Calculations on TiNbCo4Ag2 [P-4m2] with MACE-MPA-0 (machine-learned potential) (remark: without LO-TO splitting) yield a highest optical phonon frequency at Γ of 253 cm^-1.
With PET-OMat-S (machine-learned potential), we obtain for ScMo2AlIn3 [Cm] a volume of 19.5 Å^3/atom.
Calculations on wurtzite HgS [P63mc] with HSE06+D3(BJ) yield a calculated lowest direct band-gap energy E_dir of 0.532 eV and a structural energy difference relative to the P3221 form of 7.64 meV/atom. When HgS (α (cinnabar, hexagonal), P3121) is measured, the band gap is 2.0 eV.
Calculations on Ca3CoO [Pm-3m] with DFT-PBEsol (remark: doubtful) yield a VRH shear modulus G of 32.86 GPa, a Young's modulus (Voigt–Reuss–Hill average) of 81.15 GPa, an elastic tensor component C11 of 92.45 GPa, a Voigt-Reuss-Hill Poisson ratio ν_VRH of 0.235, a polycrystalline longitudinal elastic wave velocity v_l of 5.453 km/s and a polycrystalline transverse sound velocity of 3.211 km/s.
Calculations on W4Ru5Ag [C2/m] (on the lattice of Nb4Ru5Ag) with DFT-r2SCAN yield a mean distance to the closest neighbouring atom of 2.632 Å and a mean distance between the W site and its first-shell neighbors of 2.881 Å.
With vdW-DF2, we obtain for Ta2NbRe4 [C2/m] a volume of 17.1 Å^3/atom.
With ωB97X, we obtain for C28H26N4S4 [P-1] (P = 1.5 GPa) a calculated lowest direct band-gap energy E_dir of 4.590 eV.
Calculations on NbVO5 [P4/nmm] with DFT-r2SCAN yield a unit-cell parameter a of 6.772 Å, a length of lattice vector c of 4.088 Å, a ρ_calc of 3.965 g/cm³ and a mean distance to the closest neighbouring atom of 1.727 Å.
With PET-OMat-S (machine-learned potential), we obtain for SnGe3 [I-42d] a volume of 26.9 Å^3/atom.
Calculations on Cs3ScF6 [Fm-3m] (cell parameters taken from Cs3TbF6) with HSE06+SOC yield a calculated lowest direct band-gap energy E_dir of 7.956 eV.
With DFT-HSE06, we obtain for Cd5ZnSTe5 [P3m1] (remark: doubtful: it includes the strain energy of another functional's geometry) a heat of formation of -0.60 eV atom⁻¹.
Calculations on AgAl3Bi2Se2 [P-4m2] with MS-PBEl yield a volume of 28.8 Å^3/atom.
With DFT-PBEsol, we obtain for Cu4Ni2SiGeO10 [Cm] (+2.25% uniaxial strain along [001], other dimensions held) (remark: doubtful: two programs disagree under PBEsol) a DOS near E_F (about ±0.4 eV) of 0.355 states/eV per atom.
Calculations on Ba4Cu4TeSSe4 [P-1] with DFT-PBEsol yield a calculated electronic band gap of 0.84 eV.
With DFT-HSE06, we obtain for Ca2SF2 [P-3m1] an effective mass of electrons of 0.60 m₀.
Calculations on spinel NiIn2O4 (non-spin-polarized) with DFT-PBEsol yield a DOS near E_F (about ±0.4 eV) of 0.992 states/eV per atom and a total energy relative to the FM-initialised calculation of 580.7 meV per Ni atom.